compound	symmetry	system	method	remark	result
H4K2Mg	I4/mmm	gap: HSE06, wavelength: 589, thickness: 500	r²SCAN+rVV10 with independent particles and HSE06's gap, at 589 nm	-	real part of the refractive index at 589 nm (provided the direct gap exceeds the photon energy) 1.74; Δn at 589 nm (for hν < direct Eg) 0.000
Mg2NbO6Sc	R3	-	r2SCAN	-	net spin moment 0.00 μ_B/atom
BPd2	P-3m1	wavelength: 633, thickness: 10	PBEsol	-	metric chroma (C*) 5; solar absorptance of a flat surface 40 %; T_vis (daylight, 10 nm thick film) 35 %; width of the energy window where the principal components of Re ε differ in sign 0.00 eV; difference in reflectivity between polarization directions at a wavelength of 633 nm 6 points
O3PdSe	P2_1/m	-	r²SCAN, of the electrons alone	-	n_max − n_min 0.403; real part of the refractive index 2.195
Al3Pt2Zn	Pn-3m	-	r²SCAN+rVV10, for the best-conducting or the mean polarisation	above a zero of ε1 at 3.52 eV that is too damped to count	first plasmon energy Ep (best-conducting or mean polarisation) 17.33 eV
ScSe2Y	P6_3/mmc	-	r2SCAN	-	mean atomic volume 22.5 Å^3/atom
HgRaSr	I4mm	-	linear response in PBEsol	-	EPC constant λ 0.40
alpha-GaGeTe	-	-	r²SCAN+rVV10	-	εs 12.0
AlNi2O4	Cmmm	-	r2SCAN	-	maximum local magnetic moment 1.24 Bohr magnetons; magnetization 0.00 T; Fermi-level spin polarization magnitude 0.0 %; energy advantage of parallel spin alignment over the best alternative arrangement -37.1 meV per magnetic atom
AgI2K	I4/mcm	-	r²SCAN+rVV10	-	net spin moment 0.00 μ_B/atom
CuNaNiP2	I-4m2	-	phonons alone in PBEsol, at 300 K	-	electron λ_mfp(300 K) 10.3 nm
Al(SeH)Se	Pma2	-	r²SCAN+D4	-	mean atomic volume 22.0 Å^3/atom
AlSiTe3	R-3	-	r²SCAN with independent particles and r²SCAN's gap, at long wavelengths	-	IPA birefringence Δn(0) in the static limit 0.629; index of refraction n(λ → ∞) at the independent-particle level 3.14
Bi4CuPt4	P-6m2	-	r²SCAN+rVV10, from the optical spectrum	-	ħω_p (Drude) 6.07 eV
La3O2NSe	R3m	-	r2SCAN	-	ρ 6.38 g/cm3; E_hull (compound itself excluded from the hull) 27 meV/atom; E_coh 6.37 eV atom⁻¹
HfOsSi	P-62m	-	rev-vdW-DF2	-	net spin moment 0.00 μ_B/atom